Computed values

When an O3≡Si• dangling bond near the SiO₂/Si₀.₇₅Ge₀.₂₅(001) interface, with the Si₀.₇₅Ge₀.₂₅ pseudomorphically strained to Si (3.6 Å into the amorphous SiO2 from interface 2, total charge 0, reaction: Si-H + NH3 → Si-NH2 + H2) is calculated with HSE06 + transition-state theory with a kT/h prefactor (remark: one path at one site in one model; an end point may not be fully relaxed; the products have a lower arrangement; not checked against measurements), the log10 of the zero-point-corrected reverse rate per second (at 125 °C) is -8.0 and the log10 of the zero-point-corrected reverse rate per second (at 400 °C) is 0.8.
We ran r²SCAN+rVV10 + transition-state theory with a kT/h prefactor on a Ge dangling bond (backed by two Ge and one Si) near the interface of SiO2 on relaxed Si0.25Ge0.75(001) (0.5 Å into the Si0.25Ge0.75 from interface 2, total charge 0, reaction: Ge-H + H2O → Ge-OH + H2) (remark: one path at one site in one model; the products have a lower arrangement; not checked against measurements) and found that its log10 of the zero-point-corrected reverse rate per second (at 125 °C) is 1.0 and its log10 of the zero-point-corrected reverse rate per second (at 400 °C) is 6.1.
When oxygen vacancy near the a-HfO₂/a-SiO₂ interface (model 2) (5.3 Å into the amorphous SiO2 from interface 1, total charge 0, reaction: Si-Si + a free H atom → Si• + H-Si, or a bridge of H) is calculated with HISS + transition-state theory with a kT/h prefactor (remark: one path at one site in one model; not checked against measurements), the log10 of the zero-point-corrected reverse rate per second (at 125 °C) is -8.3 and the log10 of the zero-point-corrected reverse rate per second (at 400 °C) is 0.6.
When an O-back-bonded Si dangling bond (two Si neighbours plus one O) near SiO₂ on Si(001), model 3 (0.7 Å into the Si from interface 2, total charge 0, reaction: Si-H + HF → Si-F + H2) is calculated with HSE06 + transition-state theory with a kT/h prefactor (remark: one path at one site in one model; an end point may not be fully relaxed; the products have a lower arrangement; not checked against measurements), the log10 of the zero-point-corrected reverse rate per second (at 125 °C) is -5.4 and the log10 of the zero-point-corrected reverse rate per second (at 400 °C) is 2.3.
We ran RPBE + transition-state theory with a kT/h prefactor on an O vacancy near the interface of amorphous SiO2 on β-Ga2O3(-201) (6.1 Å into the β-Ga2O3 from interface 1, total charge 0, reaction: the O vacancy + H2 → 2 H on its cations) (remark: one path at one site in one model; the H2 is bound to the site; not checked against measurements) and found that its log10 of the zero-point-corrected reverse rate per second (at 125 °C) is -1.6 and its log10 of the zero-point-corrected reverse rate per second (at 400 °C) is 4.6.
When an O vacancy near the interface of SiO2 on Si0.5Ge0.5(001) strained to Si (5.7 Å into the amorphous SiO2 from interface 1, total charge 0, reaction: Si-Si + HF → Si-F + H-Si) is calculated with HISS + transition-state theory with a kT/h prefactor (remark: one path at one site in one model; not checked against measurements), the log10 of the zero-point-corrected reverse rate per second (at 125 °C) is -40.9 and the log10 of the zero-point-corrected reverse rate per second (at 400 °C) is -18.7.
We ran r²SCAN + transition-state theory with a kT/h prefactor on a threefold-coordinated Si atom with one dangling bond and three Si neighbours, near the interface between HfO₂ and Si(001) (0.7 Å into the Si from interface 2, the lower (001) face of Si against HfO2, total charge 0, reaction: Si• + H2O → Si-OH + H) (remark: one path at one site in one model; the bonds that change differ from those named; the released atom ends up bonded, not free; only one step of a longer route, starting from an intermediate; not checked against measurements) and found that its log10 of the zero-point-corrected reverse rate per second (at 125 °C) is -6.7 and its log10 of the zero-point-corrected reverse rate per second (at 400 °C) is 1.5.
We ran r²SCAN+rVV10 + transition-state theory with a kT/h prefactor on a C dangling bond (three Si back bonds) near the interface of SiO₂ with the polar faces of 4H-SiC (0.8 Å into the 4H-SiC from interface 2, the C face, (000-1), of 4H-SiC against SiO2, total charge 0, reaction: C-H + HCl → C-Cl + H2) (remark: one path at one site in one model; an end point may not be fully relaxed; the products have a lower arrangement; not checked against measurements) and found that its log10 of the zero-point-corrected reverse rate per second (at 125 °C) is -2.4 and its log10 of the zero-point-corrected reverse rate per second (at 400 °C) is 4.1.